Calculated properties

compound; system; theory; remark; net per-cycle Rh growth at 300 °C [atoms/nm²]; net per-cycle Rh growth at 400 °C [atoms/nm²]
AB-type thermal ALD of Rh on Rh(100) (A = Rh(C2H4)2Cp, B = H2O); doses: 10 Pa for 2 s then 100 Pa for 10 s, with 5 s purges; a mean-field microkinetic model on RPBE//rev-vdW-DF2 (worse than guessing on published processes); "this model missed its lab check; the precursor already loosens a ligand as it lands; the model has no sink for the precursor's carbon, so any that stays limits growth; saturation is unsure, as dense layers rebuild the surface; self-limited growth"; 0.98; 2.1